{"compound": "regular Ge-Ge bond with an added O atom near the nitrided GeO2/Ge(001) interface", "system": "1.1 Å deep in Ge, measured from interface 2", "method": "hybrid DFT (HSE06)", "remark": "one site in one model; its rebonding leaves an atom further out short of a bond; not checked against measurements", "binding energy of O relative to a free O atom (positive if bound), charge state +2 before and after binding [eV]": 5.03, "binding energy of O relative to a free O atom (positive if bound), charge state +1 before and after binding [eV]": 4.81}